First-principles data

| compound | space group | system | experiment | functional | remark | result |
|---|---|---|---|---|---|---|
| ScCuO₂ | Cmcm | - | ScCuO2 (phase not stated): optical gap 3.3 eV | r2SCAN | - | theoretical band gap 2.62 eV |
| Na2AuCoO4 | Amm2 | neutral O interstitial, 32-atom cell | - | r2SCAN+rVV10 | not the ground state; doubtful | net spin moment of the cell 8 μB; largest spin moment on one atom 1.620 μB |
| Y5SbBi4 | Immm | (100) surface, 6.6 Å film | - | r2SCAN | - | theoretical band gap 0.00 eV |
| AgSbS2 | P2/c | (001) surface, 10.8 Å film | - | HSE06 | - | electron affinity 3.78 eV |
| PbN₃Br | Pnma | (010) facet, film 4.2 angstroms in thickness | - | WC | - | theoretical smallest direct gap 2.964 eV |
| Ga14Se7BiTe13 | P1 | - | - | r2SCAN+rVV10 | doubtful | largest spin moment on one atom 0.063 μB |
| Cu₃PSSe₃ | Cm | Te substituting for Se (site 1 of 2), site fraction 1/12 | - | PBEsol | - | substitution energy 0.48 eV |
| CdZn₂SSe₂ | I4̄m2 | (100) facet, film 4.0 angstroms in thickness | - | HSE06 | - | theoretical band gap 3.00 eV |
| NiPbF6 | R-3 | (10-10) surface, 6.0 Å film | - | HISS | - | electron affinity 6.52 eV |
| GeBiSbTe₄ | C2/m | freestanding sheet, 1-layer-thick film | - | rev-vdW-DF2 | doubtful: two programs disagree under rev-vdW-DF2 | cleavage energy 0.34 J/m2 |
| Al₂SiSe | I4̄2d | Ge substituting for Si, site fraction 1/8 | - | HSE06 | - | theoretical widest gap near the Fermi level 1.772 eV; theoretical gap between filled and empty levels 1.772 eV |
| BaMn₂PAs | I4mm | - | - | PBEsol | - | bulk modulus 88 GPa |